RbLiZnO₂ in I4̄m2, (100) face, 7.0 Å thick; r2SCAN+D3(BJ); calculated smallest direct gap 2.398 eV
ReO3-type CaZrF₆; HISS; calculated smallest direct gap 10.52 eV
PtSe₂ in R3̄m, 2D sheet, 3-layer-thick film; optB88-vdW; calculated smallest direct gap 0.942 eV
AgAs₂ in P2₁/c; HISS+SOC; calculated smallest direct gap 1.484 eV
KLi₂As in R3̄m, (112̄0) face, 11.0 Å thick; HSE06 hybrid DFT; calculated smallest direct gap 0.999 eV
K₄ThO₄ in C2/m, (010) face, 5.6 Å thick; HSE06 hybrid DFT; calculated smallest direct gap 1.593 eV
Mg2CdHgSe4 in Cm, (010) surface, 6.4 Å film; r2SCAN meta-GGA; calculated smallest direct gap 2.194 eV
HgZn₂S₂Se in R3m, (112̄0) face, 9.8 Å thick; HISS; calculated smallest direct gap 2.446 eV